Simulation summary

At the r²SCAN level, the Na_In defect in IGZO (ZnInGaO4) (R3m) (modeled as ordered, uncharged defect) shows a distance from Na to O (the 2 nearest O) of 2.20 Å, a stretching force constant between Na and O (the 2 nearest O) of 3.2 eV/Å², a distance from Na to O (the 3rd to 4th nearest O) of 2.25 Å, a stretching force constant between Na and O (the 3rd to 4th nearest O) of 2.4 eV/Å², a distance from Na to O (the 5th nearest O) of 2.35 Å and a stretching force constant between Na and O (the 5th nearest O) of 1.1 eV/Å².